Simulation summary

Q: What does HSE06 give for V substituting for Sn in HfSnS2Se2 (P3m1) (1 in 4) (remark: doubtful)?
A: The net magnetic moment of the simulation cell (spin only) is 0.000 μ_B and the largest single-site spin moment (m_max) is 0.000 μ_B.

Task: estimate the PBE result for a neutral vacancy on the Mg sublattice (VMg) (site 1 of 2) in GeMg2O6Ti (R3, #146) (cell size N_atoms = 40).
Answer: net magnetic moment of the simulation cell (spin only) 2 μ_B and largest single-site spin moment (m_max) 0.248 μ_B

Task: estimate the revPBE result for Pb substituting for In in InAlP2 (P3m1) (11.1% Pb) (remark: doubtful).
Answer: net magnetic moment of the simulation cell (spin only) 0.499 μ_B and largest single-site spin moment (m_max) 0.101 μ_B

Q: What does PBE give for S at the I position (SI) in BrIRb2 (P4/mmm, #123) (on 1 of 8 sublattice sites)?
A: The net magnetic moment of the simulation cell (spin only) is 0.996 μ_B and the largest single-site spin moment (m_max) is 0.488 μ_B.

Q: What does r²SCAN give for W at the Hf position (WHf) in baddeleyite-type hafnium oxide (on 1 of 8 sublattice sites)?
A: The net magnetic moment of the simulation cell (spin only) is 2 μ_B and the largest single-site spin moment (m_max) is 0.892 μ_B.

Task: estimate the RPBE result for P at the O position (PO) (site 2 of 4) in LaNb2O8Y (C2, #5) (x_P = 12.5%).
Answer: net magnetic moment of the simulation cell (spin only) 1 μ_B and largest single-site spin moment (m_max) 0.350 μ_B

Task: estimate the r²SCAN result for neutral Li on the Si site (LiSi) in lithium metasilicate (Cmc21, #36) (cell size N_atoms = 36).
Answer: net magnetic moment of the simulation cell (spin only) 3 μ_B and largest single-site spin moment (m_max) 1.070 μ_B

Q: What does PBE give for Bi at the Si position (BiSi) (site 2 of 2) in α-silicon nitride (on 1 of 12 sublattice sites) (remark: doubtful)?
A: The net magnetic moment of the simulation cell (spin only) is 0.500 μ_B and the largest single-site spin moment (m_max) is 0.078 μ_B.

Task: estimate the r²SCAN result for Bi at the Mo position (BiMo) in molybdenum diselenide (P63/mmc, #194) (biaxial ε_∥ = -3% on (0001), doping level 1/8) (remark: doubtful: the moment doesn't fit the electron count, so bands are partly filled on this k-mesh).
Answer: net magnetic moment of the simulation cell (spin only) 0.623 μ_B and largest single-site spin moment (m_max) 0.057 μ_B

Task: estimate the PBE result for N substituting for O (next to 1 Al and 2 Nb) in AlNbO4 (Cmmm) (1 in 16).
Answer: net magnetic moment of the simulation cell (spin only) 1 μ_B and largest single-site spin moment (m_max) 0.610 μ_B

Q: What does PBE give for a neutral Zn-on-Te antisite in CdZnSeTe (R3m) (28-atom cell) (remark: doubtful: the moment doesn't fit the electron count, so bands are partly filled on this k-mesh)?
A: The net magnetic moment of the simulation cell (spin only) is 0.978 μ_B and the largest single-site spin moment (m_max) is 0.080 μ_B.

Task: estimate the LDA result for a neutral vacancy on the Al sublattice (VAl) in AlAs2In2Sb (Imm2, #44) (cell size N_atoms = 30) (remark: doubtful: the moment doesn't fit the electron count, so bands are partly filled on this k-mesh).
Answer: net magnetic moment of the simulation cell (spin only) 0.886 μ_B and largest single-site spin moment (m_max) 0.176 μ_B